tetragonal Au2Cu2O3 (space group I41/amd) by r²SCAN → volume 13.4 Å³ per atom
B2 PdAl (space group Pm-3m), -1% uniaxial strain along [111] by r²SCAN+rVV10 → density of states within about 0.2 eV of the Fermi level 0.297 states/eV per atom, mean Fermi velocity 11.01 10⁵ m/s, energy relative to the unstrained cell 1.164 meV/atom, uniaxial stress, positive in tension -2.712 GPa